When Sr3Ru2O7 in I4/mmm is calculated with DFT (r2SCAN), the Δa/a0 in percent at a ΔV/V0 of 1% is 0.32 and the Δc/c (%) per 1% ΔV/V is 0.37.
When SrP in P-62m is calculated with r²SCAN+rVV10, the Δa/a0 in percent at a ΔV/V0 of 1% is 0.33 and the Δc/c (%) per 1% ΔV/V is 0.34.
We ran DFT (r2SCAN) on orthorhombic perovskite strontium hafnate in No. 62 and found that its Δa/a0 in percent at a ΔV/V0 of 1% is 0.34, its Δb/b (%) per 1% ΔV/V is 0.34 and its Δc/c (%) per 1% ΔV/V is 0.32.
When Ag2NiGaF7 weberite is calculated with r²SCAN+U, the Δa/a0 in percent at a ΔV/V0 of 1% is 0.27, the Δb/b (%) per 1% ΔV/V is 0.28 and the Δc/c (%) per 1% ΔV/V is 0.46.
We ran DFT (r2SCAN) on Y3Ag2Al7 in R-3m and found that its Δa/a0 in percent at a ΔV/V0 of 1% is 0.35 and its Δc/c (%) per 1% ΔV/V is 0.30.
When ordered BeGeAs0.5P1.5 in No. 5 is calculated with DFT (r2SCAN), the Δa/a0 in percent at a ΔV/V0 of 1% is 0.33, the Δb/b (%) per 1% ΔV/V is 0.33 and the Δc/c (%) per 1% ΔV/V is 0.34.
We ran DFT (r2SCAN) on chalcopyrite BeSiP2 and found that its Δa/a0 in percent at a ΔV/V0 of 1% is 0.34 and its Δc/c (%) per 1% ΔV/V is 0.31.
When Ti3Se4 in No. 176 is calculated with DFT (r2SCAN), the Δa/a0 in percent at a ΔV/V0 of 1% is 0.37 and the Δc/c (%) per 1% ΔV/V is 0.25.
We ran DFT (r2SCAN) on Gd3NbO7 in C2221 and found that its Δa/a0 in percent at a ΔV/V0 of 1% is 0.56, its Δb/b (%) per 1% ΔV/V is 0.27 and its Δc/c (%) per 1% ΔV/V is 0.17.
We ran DFT (r2SCAN) on Mg2Si5N8 in Cc and found that its Δa/a0 in percent at a ΔV/V0 of 1% is 0.31, its Δb/b (%) per 1% ΔV/V is 0.34 and its Δc/c (%) per 1% ΔV/V is 0.33.
When MgGa2 in No. 194 is calculated with DFT (r2SCAN), the Δa/a0 in percent at a ΔV/V0 of 1% is 0.28 and the Δc/c (%) per 1% ΔV/V is 0.44.
When 1T-TiS2 in P-3m1 is calculated with r²SCAN+rVV10 (remark: In frozen waves, with the same functional and other k-points, the mode nearest to the one at 121 cm⁻¹ lies at 139, so that frequency is doubtful), the Δa/a0 in percent at a ΔV/V0 of 1% is 0.13 and the Δc/c (%) per 1% ΔV/V is 0.74.
When Dy3Ag4Sn4 in No. 71 is calculated with DFT (r2SCAN), the Δa/a0 in percent at a ΔV/V0 of 1% is 0.31, the Δb/b (%) per 1% ΔV/V is 0.35 and the Δc/c (%) per 1% ΔV/V is 0.34.
When wurtzite boron nitride is calculated with DFT (r2SCAN), the Δa/a0 in percent at a ΔV/V0 of 1% is 0.33 and the Δc/c (%) per 1% ΔV/V is 0.33.
When SbTe in P-3m1 is calculated with r²SCAN+rVV10, the Δa/a0 in percent at a ΔV/V0 of 1% is 0.13 and the Δc/c (%) per 1% ΔV/V is 0.73.
When 9R-cesium nickel fluoride is calculated with r²SCAN+U, the Δa/a0 in percent at a ΔV/V0 of 1% is 0.38 and the Δc/c (%) per 1% ΔV/V is 0.24.
When BaIn2O4 in No. 11 is calculated with DFT (r2SCAN), the Δa/a0 in percent at a ΔV/V0 of 1% is 0.27, the Δb/b (%) per 1% ΔV/V is 0.39 and the Δc/c (%) per 1% ΔV/V is 0.34.
We ran DFT (r2SCAN) on CaPtIn in No. 62 and found that its Δa/a0 in percent at a ΔV/V0 of 1% is 0.45, its Δb/b (%) per 1% ΔV/V is 0.35 and its Δc/c (%) per 1% ΔV/V is 0.21.
When CuAlOSe in No. 129 is calculated with DFT (r2SCAN), the Δa/a0 in percent at a ΔV/V0 of 1% is 0.29 and the Δc/c (%) per 1% ΔV/V is 0.42.
We ran DFT (r2SCAN) on ErMoO4Cl in No. 12 and found that its Δa/a0 in percent at a ΔV/V0 of 1% is 0.22, its Δb/b (%) per 1% ΔV/V is 0.35 and its Δc/c (%) per 1% ΔV/V is 0.40.
We ran DFT (r2SCAN) on β-NaFeO2-type zinc germanium nitride and found that its Δa/a0 in percent at a ΔV/V0 of 1% is 0.33, its Δb/b (%) per 1% ΔV/V is 0.35 and its Δc/c (%) per 1% ΔV/V is 0.32.
When GeSb4S7 in No. 164 is calculated with r²SCAN+rVV10, the Δa/a0 in percent at a ΔV/V0 of 1% is 0.15 and the Δc/c (%) per 1% ΔV/V is 0.70.
When AgZnScF6 in No. 163 is calculated with DFT (r2SCAN), the Δa/a0 in percent at a ΔV/V0 of 1% is 0.04 and the Δc/c (%) per 1% ΔV/V is 0.91.
When Sr5Sn2P6 in No. 55 is calculated with r²SCAN+rVV10, the Δa/a0 in percent at a ΔV/V0 of 1% is 0.34, the Δb/b (%) per 1% ΔV/V is 0.34 and the Δc/c (%) per 1% ΔV/V is 0.32.